Relaxed structures from a DFT study of GaEt3 adsorbed on fluorinated bixbyite Y2O3(111), with 3.1 bridging F per nm²

They can include metastable forms and reference structures, such as a clean host or a free molecule. Learned potentials proposed many of the starting structures, and made any amorphous part.

A slab (C6F12GaH15O66Y48), relaxed in r2SCAN+rVV10 with the first 43 atoms held:
148
Lattice="14.9658 0 0 -7.4829 12.9608 0 0 0 30" pbc="T T F"
F 4.047 0.017 5.001
F 12.923 3.493 5
F 5.474 9.456 5.006
F 0.049 6.609 5.212
F -1.782 9.61 5.212
F 1.732 9.696 5.212
O 3.622 6.319 5.573
O -3.82 6.661 5.574
O 0.197 12.935 5.573
O 10.936 0.109 5.799
O 9.258 3.16 5.781
O 2.113 3.43 5.799
O 5.593 3.358 5.781
O 7.597 6.435 5.781
O 9.4 9.412 5.8
Y -1.974 5.538 6.064
Y 3.67 8.479 6.064
Y -1.698 11.896 6.064
Y 3.773 2.04 6.223
Y 7.346 2.067 6.154
Y 11.31 2.242 6.223
Y 9.499 5.325 6.154
Y 5.602 5.561 6.154
Y 7.366 8.671 6.223
Y 0 8.637 6.348
Y 1.764 5.469 6.401
Y -3.626 8.694 6.401
Y 1.86 11.75 6.401
Y 0.272 2.369 6.498
Y -5.563 11.536 6.499
Y 5.291 12.004 6.497
O 1.866 0.789 6.745
O 13.347 1.215 6.743
O 7.237 10.947 6.746
O 5.519 0.789 7.097
O 11.52 4.381 7.097
O -0.263 4.499 7.071
O 5.409 7.783 7.095
O 3.713 10.479 7.072
O -3.451 10.934 7.072
O -1.658 7.551 7.281
O 1.77 7.746 7.28
O -0.112 10.617 7.281
O 7.589 2.313 8.298
O 5.715 5.234 8.295
O 9.171 5.407 8.302
O 11.044 1.946 8.463
O 3.656 2.423 8.452
O 7.76 8.583 8.459
O 2.036 5.147 8.616
O -4.047 8.611 8.615
O 1.998 12.138 8.62
O 0.25 2.152 8.723
O -5.751 11.671 8.715
O 5.496 12.104 8.719
Y 2.122 0.934 9.094
Y 13.1 1.363 9.089
Y 7.232 10.657 9.089
Y 5.641 1.334 9.185
Y 10.99 4.206 9.191
Y 5.825 7.41 9.185
Y 0.015 4.334 9.316
Y 7.488 4.316 9.348
Y -3.733 10.796 9.293
Y 3.728 10.794 9.3
Y 3.98 4.42 9.44
Y 9.147 1.214 9.458
Y 1.88 7.274 9.511
Y 9.325 7.304 9.462
Y -2.127 7.687 9.507
Y 0.228 10.925 9.522
O -0.236 6.502 9.878
O 1.98 9.497 9.897
O -1.754 9.905 9.894
O 4.034 0.018 9.981
O 12.949 3.485 10.013
O 5.479 9.462 9.99
O 7.209 0.049 10.172
O 11.289 6.198 10.192
O 3.938 6.679 10.16
O 5.801 3.222 10.368
O 9.279 3.388 10.369
O 7.386 6.337 10.375
O 13.192 0.885 11.328
O 1.654 1.094 11.319
O 7.607 10.98 11.316
O 3.447 4.234 11.51
O -4.059 10.681 11.489
O 3.754 11.12 11.524
O 9.555 0.843 11.551
O 0.266 4.191 11.582
O 9.45 7.86 11.568
O 1.64 7.411 11.848
O -1.907 7.789 11.803
O 0.208 10.628 11.839
Y -0.25 6.327 12.135
Y 2.174 9.611 12.13
Y -1.988 10.015 12.147
Y -1.735 3.108 12.194
Y 5.615 9.852 12.197
Y -3.863 12.901 12.186
Y -7.474 12.954 12.243
Y 3.676 6.384 12.402
Y -3.82 6.64 12.411
Y 0.104 12.892 12.401
Y 9.358 3.056 12.516
Y 5.466 3.305 12.518
Y 7.615 6.577 12.527
Y 9.164 9.754 12.533
Y 11.3 0.14 12.553
Y 1.989 3.095 12.567
O 4.023 8.536 12.804
O -1.938 12.151 12.806
O 7.363 2.175 12.882
O -2.132 5.181 12.88
O 9.366 5.272 12.856
O 5.715 5.474 12.874
O 3.82 1.958 13.05
O 11.365 2.312 13.044
O 7.284 8.69 13.055
F -0.036 1.997 13.363
F 5.752 11.896 13.387
F -5.702 11.995 13.395
F -3.868 8.871 13.491
H -0.228 8.614 13.633
F 2.016 12.034 13.576
F 2.236 5.09 13.677
H 0.69 6.5 14.596
C -0.459 8.351 14.676
Ga -1.872 5.513 14.799
C -0.298 6.845 14.937
H -1.483 8.689 14.875
H -1.696 2.942 15.035
H -3.95 7.228 14.964
H 0.76 3.87 15.253
H 0.213 8.962 15.289
H 10.607 5.581 15.43
C -3.569 6.338 15.481
C -1.392 3.785 15.667
H -0.202 6.715 16.023
C 0.075 3.64 16.076
H 0.316 2.636 16.437
H -2.03 3.69 16.553
H 0.335 4.341 16.873
C -3.328 6.746 16.942
H -2.59 7.549 17.017
H 10.727 7.099 17.433
H -2.948 5.907 17.532

A slab (C6F12GaH15O66Y48), relaxed in r2SCAN+rVV10 with the first 43 atoms held:
148
Lattice="14.9658 0 0 -7.4829 12.9608 0 0 0 30" pbc="T T F"
F 4.047 0.017 5.001
F 12.923 3.493 5
F 5.474 9.456 5.006
F 0.049 6.609 5.212
F -1.782 9.61 5.212
F 1.732 9.696 5.212
O 3.622 6.319 5.573
O -3.82 6.661 5.574
O 0.197 12.935 5.573
O 10.936 0.109 5.799
O 9.258 3.16 5.781
O 2.113 3.43 5.799
O 5.593 3.358 5.781
O 7.597 6.435 5.781
O 9.4 9.412 5.8
Y -1.974 5.538 6.064
Y 3.67 8.479 6.064
Y -1.698 11.896 6.064
Y 3.773 2.04 6.223
Y 7.346 2.067 6.154
Y 11.31 2.242 6.223
Y 9.499 5.325 6.154
Y 5.602 5.561 6.154
Y 7.366 8.671 6.223
Y 0 8.637 6.348
Y 1.764 5.469 6.401
Y -3.626 8.694 6.401
Y 1.86 11.75 6.401
Y 0.272 2.369 6.498
Y -5.563 11.536 6.499
Y 5.291 12.004 6.497
O 1.866 0.789 6.745
O 13.347 1.215 6.743
O 7.237 10.947 6.746
O 5.519 0.789 7.097
O 11.52 4.381 7.097
O -0.263 4.499 7.071
O 5.409 7.783 7.095
O 3.713 10.479 7.072
O -3.451 10.934 7.072
O -1.658 7.551 7.281
O 1.77 7.746 7.28
O -0.112 10.617 7.281
O 7.581 2.312 8.302
O 5.693 5.228 8.298
O 9.159 5.392 8.295
O 11.038 1.944 8.459
O 3.648 2.419 8.464
O 7.756 8.58 8.451
O 2.032 5.156 8.62
O -4.041 8.62 8.617
O 2 12.155 8.615
O 0.254 2.143 8.72
O -5.741 11.664 8.725
O 5.502 12.102 8.715
Y 2.117 0.929 9.092
Y 13.098 1.364 9.088
Y 7.234 10.652 9.094
Y 5.632 1.337 9.19
Y 10.99 4.207 9.185
Y 5.82 7.406 9.184
Y 0.003 4.329 9.3
Y 7.479 4.315 9.347
Y -3.733 10.776 9.319
Y 3.734 10.793 9.293
Y 9.323 7.301 9.439
Y 9.148 1.229 9.458
Y 3.963 4.428 9.458
Y 1.866 7.296 9.521
Y -2.12 7.691 9.512
Y 0.239 10.954 9.505
O -0.245 6.491 9.897
O 1.974 9.522 9.893
O -1.732 9.909 9.881
O 4.031 0.001 10.018
O 12.94 3.479 9.99
O 5.483 9.455 9.982
O 7.207 0.079 10.187
O 11.301 6.207 10.159
O 3.923 6.688 10.172
O 5.779 3.228 10.369
O 9.28 3.392 10.373
O 7.374 6.323 10.367
O 13.19 0.877 11.316
O 1.659 1.089 11.331
O 7.606 10.977 11.319
O 0.273 4.142 11.523
O 9.428 7.855 11.51
O 3.795 11.13 11.493
O 9.569 0.843 11.562
O 3.438 4.26 11.553
O -3.981 10.633 11.587
O 1.621 7.461 11.836
O -1.88 7.83 11.849
O 0.217 10.712 11.801
Y -0.242 6.265 12.131
Y 2.184 9.667 12.146
Y -1.875 10.008 12.142
Y -1.756 3.166 12.196
Y 5.623 9.851 12.187
Y -3.917 12.905 12.2
Y 7.475 12.952 12.243
Y 3.631 6.421 12.4
Y -3.788 6.578 12.4
Y 0.18 12.942 12.404
Y 11.347 0.143 12.534
Y 9.373 3.072 12.524
Y 5.453 3.325 12.516
Y 7.615 6.571 12.517
Y 1.956 3.099 12.553
Y 9.171 9.687 12.568
O 7.368 2.204 12.846
O -2.098 5.202 12.803
O 4.01 8.56 12.807
O 9.369 5.269 12.871
O 5.688 5.493 12.88
O -1.924 12.212 12.904
O 3.807 1.959 13.047
O 11.367 2.303 13.055
O 7.272 8.67 13.05
F -0.055 2.026 13.388
F 5.757 11.897 13.395
F -5.732 11.993 13.361
F 2.116 11.889 13.493
F 1.924 5.197 13.572
H 0.108 8.841 13.62
F -4.182 8.468 13.67
H -2.178 9.096 14.592
C -0.003 9.162 14.668
Ga -1.757 11.811 14.822
H 8.164 0.049 14.915
C -1.385 9.778 14.934
H 0.805 9.875 14.875
H -4.08 12.927 15.057
H -4.485 10.316 15.159
H 6.438 1.909 15.326
H 0.186 8.267 15.271
C -0.208 12.873 15.545
C -3.516 12.216 15.673
H -1.543 9.756 16.02
C -4.378 10.997 16.007
C 6.839 1.265 16.112
H -5.382 11.271 16.344
H 0.184 12.243 16.355
H 7.667 1.805 16.583
H -3.31 12.775 16.591
H -3.924 10.398 16.8
H 6.058 1.147 16.866

A slab (C6F12GaH15O66Y48), relaxed in r2SCAN+rVV10 with the first 43 atoms held:
148
Lattice="14.9658 0 0 -7.4829 12.9608 0 0 0 30" pbc="T T F"
F 4.047 0.017 5.001
F 12.923 3.493 5
F 5.474 9.456 5.006
F 0.049 6.609 5.212
F -1.782 9.61 5.212
F 1.732 9.696 5.212
O 3.622 6.319 5.573
O -3.82 6.661 5.574
O 0.197 12.935 5.573
O 10.936 0.109 5.799
O 9.258 3.16 5.781
O 2.113 3.43 5.799
O 5.593 3.358 5.781
O 7.597 6.435 5.781
O 9.4 9.412 5.8
Y -1.974 5.538 6.064
Y 3.67 8.479 6.064
Y -1.698 11.896 6.064
Y 3.773 2.04 6.223
Y 7.346 2.067 6.154
Y 11.31 2.242 6.223
Y 9.499 5.325 6.154
Y 5.602 5.561 6.154
Y 7.366 8.671 6.223
Y 0 8.637 6.348
Y 1.764 5.469 6.401
Y -3.626 8.694 6.401
Y 1.86 11.75 6.401
Y 0.272 2.369 6.498
Y -5.563 11.536 6.499
Y 5.291 12.004 6.497
O 1.866 0.789 6.745
O 13.347 1.215 6.743
O 7.237 10.947 6.746
O 5.519 0.789 7.097
O 11.52 4.381 7.097
O -0.263 4.499 7.071
O 5.409 7.783 7.095
O 3.713 10.479 7.072
O -3.451 10.934 7.072
O -1.658 7.551 7.281
O 1.77 7.746 7.28
O -0.112 10.617 7.281
O 7.582 2.31 8.303
O 5.694 5.228 8.298
O 9.161 5.391 8.296
O 11.036 1.944 8.461
O 3.648 2.419 8.464
O 7.757 8.579 8.452
O 2.032 5.156 8.619
O -4.04 8.618 8.617
O 1.998 12.157 8.617
O 0.254 2.142 8.719
O -5.741 11.663 8.723
O 5.502 12.102 8.714
Y 2.117 0.928 9.09
Y 13.098 1.363 9.088
Y 7.233 10.653 9.093
Y 5.633 1.338 9.191
Y 10.989 4.206 9.186
Y 5.821 7.405 9.184
Y 0.003 4.329 9.299
Y 7.48 4.314 9.348
Y -3.732 10.775 9.315
Y 3.734 10.793 9.292
Y 9.325 7.299 9.441
Y 9.146 1.228 9.466
Y 3.964 4.429 9.458
Y 1.867 7.297 9.521
Y -2.119 7.689 9.512
Y 0.237 10.956 9.509
O -0.245 6.491 9.896
O 1.972 9.524 9.894
O -1.732 9.907 9.88
O 4.032 0 10.013
O 12.94 3.479 9.989
O 5.484 9.454 9.98
O 7.204 0.082 10.198
O 11.301 6.205 10.163
O 3.925 6.689 10.171
O 5.78 3.229 10.369
O 9.279 3.391 10.378
O 7.376 6.322 10.368
O 13.191 0.877 11.316
O 1.656 1.085 11.329
O 7.607 10.979 11.318
O 0.272 4.141 11.521
O 9.432 7.85 11.514
O 3.799 11.131 11.488
O 9.561 0.84 11.574
O 3.436 4.262 11.552
O -3.985 10.633 11.575
O 1.623 7.46 11.831
O -1.879 7.826 11.848
O 0.213 10.715 11.804
Y -0.238 6.263 12.132
Y 2.185 9.671 12.148
Y -1.881 10.003 12.142
Y -1.757 3.167 12.197
Y 5.623 9.851 12.184
Y -3.918 12.901 12.19
Y 7.474 12.953 12.245
Y 3.631 6.422 12.399
Y -3.786 6.584 12.404
Y 0.173 12.941 12.419
Y 11.348 0.141 12.533
Y 9.372 3.072 12.53
Y 5.454 3.326 12.515
Y 7.616 6.57 12.518
Y 1.955 3.098 12.55
Y 9.173 9.687 12.559
O -2.098 5.204 12.805
O 4.01 8.561 12.805
O 7.364 2.208 12.859
O 9.371 5.271 12.878
O 5.688 5.494 12.88
O -1.939 12.2 12.914
O 3.808 1.955 13.035
O 7.273 8.67 13.047
O 11.367 2.303 13.053
F -0.055 2.027 13.386
F 5.757 11.896 13.395
F -5.729 11.989 13.37
F 2.137 11.865 13.489
F 1.919 5.198 13.568
H 0.154 8.79 13.579
F -4.169 8.512 13.669
H -2.11 9.046 14.585
C 0.066 9.12 14.625
H 0.873 9.839 14.812
Ga -1.722 11.758 14.819
C -1.313 9.731 14.912
H 0.77 12.804 14.961
H 0.273 8.232 15.233
H -4.283 11.758 15.229
H 3.827 1.261 15.418
H 6.987 0.953 15.471
C -0.188 12.863 15.492
C -3.414 12.09 15.806
H -1.453 9.712 16.001
C 3.868 0.575 16.268
H -3.388 11.422 16.675
H 2.946 0.703 16.844
H 4.692 0.907 16.906
C 0.079 12.425 16.94
H 0.451 11.398 16.983
H 8.302 0.096 17.439
H -0.833 12.458 17.542

A slab (C6F12GaH15O66Y48), relaxed in r2SCAN+rVV10 with the first 43 atoms held:
148
Lattice="14.9658 0 0 -7.4829 12.9608 0 0 0 30" pbc="T T F"
F 4.047 0.017 5.001
F 12.923 3.493 5
F 5.474 9.456 5.006
F 0.049 6.609 5.212
F -1.782 9.61 5.212
F 1.732 9.696 5.212
O 3.622 6.319 5.573
O -3.82 6.661 5.574
O 0.197 12.935 5.573
O 10.936 0.109 5.799
O 9.258 3.16 5.781
O 2.113 3.43 5.799
O 5.593 3.358 5.781
O 7.597 6.435 5.781
O 9.4 9.412 5.8
Y -1.974 5.538 6.064
Y 3.67 8.479 6.064
Y -1.698 11.896 6.064
Y 3.773 2.04 6.223
Y 7.346 2.067 6.154
Y 11.31 2.242 6.223
Y 9.499 5.325 6.154
Y 5.602 5.561 6.154
Y 7.366 8.671 6.223
Y 0 8.637 6.348
Y 1.764 5.469 6.401
Y -3.626 8.694 6.401
Y 1.86 11.75 6.401
Y 0.272 2.369 6.498
Y -5.563 11.536 6.499
Y 5.291 12.004 6.497
O 1.866 0.789 6.745
O 13.347 1.215 6.743
O 7.237 10.947 6.746
O 5.519 0.789 7.097
O 11.52 4.381 7.097
O -0.263 4.499 7.071
O 5.409 7.783 7.095
O 3.713 10.479 7.072
O -3.451 10.934 7.072
O -1.658 7.551 7.281
O 1.77 7.746 7.28
O -0.112 10.617 7.281
O 7.582 2.31 8.303
O 5.695 5.229 8.297
O 9.161 5.392 8.296
O 11.036 1.944 8.461
O 3.648 2.419 8.464
O 7.757 8.58 8.453
O 2.032 5.156 8.619
O -4.041 8.618 8.617
O 1.997 12.157 8.617
O 0.254 2.142 8.719
O -5.741 11.663 8.723
O 5.501 12.102 8.714
Y 2.116 0.928 9.09
Y 13.098 1.363 9.088
Y 7.233 10.653 9.094
Y 5.632 1.339 9.19
Y 10.989 4.206 9.186
Y 5.821 7.406 9.184
Y 0.003 4.329 9.299
Y 7.48 4.315 9.347
Y -3.731 10.774 9.314
Y 3.733 10.793 9.293
Y 9.325 7.3 9.442
Y 9.145 1.228 9.466
Y 3.964 4.429 9.457
Y 1.867 7.297 9.52
Y -2.119 7.688 9.512
Y 0.236 10.955 9.51
O -0.245 6.49 9.895
O 1.971 9.524 9.893
O -1.732 9.906 9.88
O 4.032 0 10.013
O 12.94 3.479 9.989
O 5.483 9.455 9.982
O 7.202 0.082 10.199
O 11.3 6.206 10.164
O 3.925 6.689 10.17
O 5.78 3.229 10.368
O 9.278 3.392 10.378
O 7.376 6.323 10.368
O 13.19 0.877 11.317
O 1.656 1.085 11.328
O 7.607 10.98 11.32
O 0.272 4.14 11.52
O 9.432 7.851 11.515
O 3.795 11.132 11.491
O 9.559 0.842 11.573
O 3.436 4.263 11.551
O -3.986 10.633 11.574
O 1.624 7.459 11.828
O -1.878 7.824 11.846
O 0.212 10.715 11.804
Y -0.238 6.262 12.131
Y 2.182 9.668 12.147
Y -1.882 10.001 12.143
Y -1.757 3.167 12.196
Y 5.622 9.852 12.186
Y -3.918 12.9 12.189
Y 7.474 12.953 12.246
Y 3.631 6.422 12.398
Y -3.785 6.584 12.405
Y 0.172 12.941 12.419
Y 11.346 0.143 12.534
Y 1.955 3.098 12.548
Y 9.371 3.073 12.53
Y 5.455 3.327 12.514
Y 7.616 6.571 12.518
Y 9.174 9.688 12.561
O -2.098 5.203 12.804
O 4.009 8.561 12.805
O 7.364 2.207 12.861
O 9.371 5.272 12.878
O 5.688 5.495 12.88
O -1.941 12.195 12.92
O 3.81 1.956 13.03
O 7.273 8.671 13.048
O 11.366 2.304 13.053
F -0.055 2.028 13.386
F 5.756 11.896 13.396
F -5.727 11.993 13.37
F 2.126 11.881 13.494
F 1.917 5.198 13.566
H 0.181 8.775 13.572
F -4.163 8.515 13.666
H -2.08 9.013 14.574
C 0.095 9.114 14.615
H 0.892 9.847 14.792
Ga -1.737 11.73 14.822
C -1.292 9.708 14.901
H 0.731 12.789 14.994
H 0.318 8.235 15.23
H -4.283 11.514 15.221
H 3.581 1.086 15.311
H 6.939 0.95 15.452
C -0.234 12.862 15.512
C -3.458 11.961 15.788
H -1.432 9.69 15.989
C 3.674 0.436 16.185
H 2.736 0.495 16.747
H -3.371 11.338 16.686
H 4.454 0.872 16.816
C 0.01 12.469 16.976
H 0.379 11.443 17.057
H 8.228 0.153 17.466
H -0.911 12.524 17.562

The free adsorbate (C6GaH15), relaxed in r2SCAN+rVV10:
22
C6GaH15
Ga -0.142 -0.286 -0.248
C -2.315 0.896 1.229
C -1.985 0.418 -0.194
H -3.329 1.3 1.299
H -2.245 0.082 1.956
H -1.635 1.684 1.561
H -2.092 1.248 -0.896
H -2.696 -0.354 -0.5
C 1.69 -2.565 0.247
C 0.213 -2.182 0.158
H 2.204 -2.004 1.031
H 1.832 -3.627 0.465
H 2.216 -2.354 -0.687
H -0.295 -2.779 -0.608
H -0.308 -2.427 1.091
C 0.967 2.361 -0.988
C 1.365 0.94 -0.59
H 0.383 2.37 -1.911
H 0.349 2.834 -0.222
H 1.835 3.006 -1.149
H 1.986 0.952 0.313
H 2.003 0.486 -1.357
